ordered Mg0.4Cd0.4Zn0.2Te (I-4m2), neutral zinc vacancy (V_Zn), 50-atom cell, from the pure elements by mBEEF (remark: doubtful: it includes the strain energy of another functional's geometry) => energy of formation 3.15 eV
SrAuZnGa2 intermetallic (I-4m2), neutral gallium vacancy (V_Ga), 25-atom cell, from the pure elements by r²SCAN+SOC (remark: doubtful: it includes the strain energy of another functional's geometry) => energy of formation 1.25 eV
hexagonal HfB2, neutral boron vacancy (V_B), 24-atom cell, Hf-rich by MACE-MPA-0 (machine-learned potential) => energy of formation 1.10 eV
Ba2Zn3In2 intermetallic (C2/m), neutral barium vacancy (V_Ba), 28-atom cell, from the pure elements by PBEsol => energy of formation 2.59 eV
InGa5As5Sb (Pm), neutral Cu interstitial, 24-atom cell, from the pure elements by AM05 (remark: doubtful: it includes the strain energy of another functional's geometry) => energy of formation 1.84 eV
Sc3Ni4Ge4 (Immm), neutral Ni-on-Ge antisite (9-fold site), 33-atom cell, from the pure elements by LDA (remark: doubtful: it includes the strain energy of another functional's geometry) => energy of formation 1.77 eV
Sr2Ir3Rh intermetallic (R-3m), neutral iridium vacancy (V_Ir), 24-atom cell, from the pure elements by r²SCAN => energy of formation 1.31 eV
In2GaBAs4 (Pmm2), neutral gallium on the boron site (Ga_B), 32-atom cell, from the pure elements by r²SCAN+D3(BJ) => energy of formation -1.96 eV
Fe2CoNi3 intermetallic (Cmmm), neutral cobalt vacancy (V_Co), 36-atom cell, from the pure elements by r²SCAN+rVV10 => energy of formation 1.95 eV
ordered CdS0.4Se0.6 (I-4m2), neutral cadmium vacancy (V_Cd) (next to 4 Se), 30-atom cell, from the pure elements by PBEsol => energy of formation 3.45 eV
PuOsB4 (plutonium osmium boride) (Cmmm), neutral boron vacancy (V_B) (site 3 of 3), 24-atom cell, from the pure elements by r²SCAN (remark: not the ground state; doubtful: it includes the strain energy of another functional's geometry) => energy of formation 1.80 eV
ordered In0.125Ga0.5Al0.375N (P3m1), neutral nitrogen vacancy (V_N) (site 8 of 8), 48-atom cell, from the pure elements by PBEsol => energy of formation 4.87 eV
YRh2Sn intermetallic (P4/mmm), neutral yttrium on the tin site (Y_Sn), 32-atom cell, from the pure elements by SG4 (remark: doubtful: it includes the strain energy of another functional's geometry) => energy of formation -0.10 eV
Zr2TiGeO8 (C222), neutral zirconium on the titanium site (Zr_Ti), 48-atom cell, from the pure elements by HSE06 (remark: doubtful: it includes the strain energy of another functional's geometry) => energy of formation -1.07 eV
VAl4O7 (vanadium aluminum oxide) (Cmcm), neutral oxygen vacancy (Vac_O) (site 3 of 3), 24-atom cell, from the pure elements by r²SCAN+D3(BJ)-ATM (remark: doubtful: it includes the strain energy of another functional's geometry) => energy of formation 6.52 eV
La2AgIn3 intermetallic (P3m1), neutral indium on the silver site (In_Ag), 36-atom cell, from the pure elements by BEEF-vdW (remark: doubtful: it includes the strain energy of another functional's geometry) => energy of formation -0.02 eV
ordered Mg0.4Zn0.6Se0.6Te0.4 (Cm), neutral zinc vacancy (V_Zn) (site 3 of 3), 30-atom cell, from the pure elements by MACE-MPA-0 (machine-learned potential) => energy of formation 2.05 eV
Li5CuO4 (lithium copper oxide) (C2/m), neutral copper vacancy (V_Cu), 40-atom cell, from the pure elements by r²SCAN => energy of formation 5.70 eV
TaPt (P4/nmm), neutral Pt-on-Ta antisite, 32-atom cell, Pt-rich by HSE06 (remark: doubtful: it includes the strain energy of another functional's geometry) => energy of formation 0.22 eV
Fe10GaAl5 (C2), neutral Fe-on-Al antisite (next to 10 Fe), 32-atom cell, from the pure elements by SevenNet-l3i5 (machine-learned potential) => energy of formation 0.84 eV
Cd5ZnSTe5 (P3m1), neutral S-on-Te antisite (site 2 of 5), 36-atom cell, from the pure elements by r²SCAN => energy of formation -0.08 eV
ScRhCu2 intermetallic (P4/mmm), neutral rhodium on the copper site (Rh_Cu), 32-atom cell, from the pure elements by PET-OMAD-S (machine-learned potential) => energy of formation -0.76 eV
K2PtTe2 (potassium platinum telluride) (C2/m), neutral potassium vacancy (V_K), 35-atom cell, from the pure elements by r²SCAN => energy of formation 2.49 eV
MgAgP (magnesium silver phosphide) (F-43m), neutral magnesium vacancy (V_Mg), 24-atom cell, from the pure elements by r²SCAN (remark: doubtful) => energy of formation 2.14 eV
Pb2SnBr6 (lead tin bromide) (R-3m), neutral lead on the bromine site (Pb_Br) (site 2 of 3), 36-atom cell, from the pure elements by r²SCAN+rVV10 => energy of formation 3.81 eV
Pt7Al intermetallic (Fm-3m), neutral platinum vacancy (V_Pt) (next to 12 Pt), 32-atom cell, Al-rich by HSE06 (remark: doubtful: it includes the strain energy of another functional's geometry) => energy of formation 0.83 eV
SrSnGeO5 (C2/c), neutral oxygen self-interstitial (O_i), 32-atom cell, from the pure elements by HSE06 (remark: doubtful: it includes the strain energy of another functional's geometry) => energy of formation 2.19 eV
ordered PtS0.8Se0.6Te0.6 (P3m1), neutral tellurium on the selenium site (Te_Se) (site 1 of 3), 45-atom cell, from the pure elements by PET-OMat-S (machine-learned potential) (remark: doubtful: it includes the strain energy of another functional's geometry) => energy of formation 0.28 eV
Cd4FeOSe4 (I-4), neutral Cd vacancy, 30-atom cell, from the pure elements by LDA (remark: doubtful: it includes the strain energy of another functional's geometry) => energy of formation 1.72 eV
BaIr2B2 (barium iridium boride) (I4/mmm), neutral carbon interstitial (C_i), 25-atom cell, from the pure elements by PBEsol => energy of formation 0.49 eV
ordered Cd0.875Hg0.125S0.875Se0.125 (R3m), neutral selenium on the sulfur site (Se_S) (site 3 of 7), 48-atom cell, from the pure elements by LDA (remark: doubtful: it includes the strain energy of another functional's geometry) => energy of formation 0.20 eV
In5GaP4Sb2 (Cm), neutral indium vacancy (V_In) (site 1 of 5), 36-atom cell, from the pure elements by r²SCAN+D4 (remark: doubtful: it includes the strain energy of another functional's geometry) => energy of formation 2.29 eV